Computed values

Formula	Symmetry	Case	Functional	Result
Ga4AlP5	I-4m2	-	PET-MAD-S 1.6 (machine-learned potential)	bulk elastic modulus 78 GPa
modderite (AsCo)	-	(010) slab, 3.5 Å thick layer	r2SCAN+rVV10	total magnetic moment per atom 0.14 Bohr magnetons per atom
Ge7Si	P-43m, no. 215	-	DFT (PBEsol)	bulk elastic modulus 71 GPa
CuO2Sn	P4mm, no. 99	two-dimensional crystal, 3-layer-thick film	PBE+D3(BJ)	average nearest-neighbor distance 2.028 angstrom; vertical distance between the top and bottom atoms 9.973 angstrom; mean interlayer spacing ⟨d⟩ 4.221 angstrom